[PET-OMat-S (machine-learned potential)] Co1 Ge1 Pt1 Si1 (space group P4mm, no. 99): shear modulus (Hill average) = 55.48 GPa, Young's modulus (Hill average) = 150.4 GPa, elastic constant C11 = 191.6 GPa, elastic constant C12 = 158.4 GPa, elastic constant C13 = 149.4 GPa, elastic constant C33 = 288.7 GPa
[DFT (PBEsol)] Se (space group P3121, no. 152): shear modulus (Hill average) = 19.63 GPa, Young's modulus (Hill average) = 48.06 GPa, elastic constant C11 = 36.97 GPa, elastic constant C12 = 10.41 GPa, elastic constant C13 = 28.62 GPa [measured: shear modulus = 9.2 GPa (trigonal, isotropic value for single-crystal data), Young's modulus = 24 GPa, C11 = 18.7 GPa (hexagonal, single crystal, 300 K), C12 = 7.1 GPa (hexagonal, single crystal, 300 K), C13 = 25.2 GPa (trigonal, single crystal, 298 K)]
[MACE-MPA-0 (machine-learned potential)] Al6 Nb1 Ta1 (space group Cmmm, no. 65): shear modulus (Hill average) = 117.2 GPa, Young's modulus (Hill average) = 283.0 GPa, Poisson's ratio (Hill average) = 0.208, longitudinal speed of sound in a polycrystal = 7.337 km/s, transverse speed of sound in a polycrystal = 4.457 km/s, elastic Debye temperature = 590.1 K
[MACE-MPA-0 (machine-learned potential)] Ge1 Si1 (space group Imm2, no. 44): shear modulus (Hill average) = 25.60 GPa, Young's modulus (Hill average) = 67.97 GPa, Poisson's ratio (Hill average) = 0.328, Vickers hardness (empirical estimate) = 3.865 GPa, longitudinal speed of sound in a polycrystal = 5.235 km/s, transverse speed of sound in a polycrystal = 2.650 km/s
[PET-OMat-S (machine-learned potential)] Ag1 Li1 Mg1 Te2 (space group C2/m, no. 12): shear modulus (Hill average) = 11.35 GPa, Young's modulus (Hill average) = 30.12 GPa
[DFT (PBE)] cubic GeTiO3: shear modulus (Hill average) = 82.74 GPa, Young's modulus (Hill average) = 215.4 GPa, elastic constant C11 = 307.2 GPa, elastic constant C12 = 117.5 GPa, elastic constant C44 = 75.54 GPa
[PET-OMat-S+D3(BJ) (machine-learned potential)] InGa3S4 (space group P3m1): shear modulus (Hill average) = 21.22 GPa, Young's modulus (Hill average) = 52.24 GPa, elastic constant C11 = 97.51 GPa, elastic constant C12 = 25.45 GPa, elastic constant C13 = 9.10 GPa, elastic constant C33 = 40.76 GPa
[DFT (PBEsol)] wurtzite AlP (space group P63mc): shear modulus (Hill average) = 44.32 GPa, Young's modulus (Hill average) = 113.6 GPa, elastic constant C11 = 152.3 GPa, elastic constant C12 = 61.01 GPa, elastic constant C13 = 45.72 GPa